DFT results

post-perovskite magnesium metasilicate, neutral vacancy on the O sublattice by r²SCAN → ΔM_tot per vacancy 0.00 μ_B
Lu₂ZrO₅ (Cmcm, #63), neutral vacancy on the Lu sublattice by r²SCAN → ΔM_tot per vacancy 1 μ_B
Al₃RuO₆ (R3, #146), neutral vacancy on the O sublattice by r²SCAN → ΔM_tot per vacancy 0.00 μ_B
ZnIn₂SiAs₄ (I-4, #82), neutral vacancy on the Zn sublattice by r²SCAN → ΔM_tot per vacancy 0.00 μ_B
Sr₄LaBiSe₄ (I4/m, #87), neutral vacancy on the Se sublattice by r²SCAN → ΔM_tot per vacancy 0.00 μ_B
Rb2AgVSe4 (Fddd), neutral Ag vacancy by r2SCAN+rVV10 → ΔM_tot per vacancy 0.00 μ_B
LiScHf₄Zr₁₅O₃₉ (P1, #1), neutral vacancy on the Zr sublattice by r²SCAN → ΔM_tot per vacancy 0.00 μ_B
CoNbO4 (I41md), neutral O vacancy by r²SCAN → ΔM_tot per vacancy 0.00 μ_B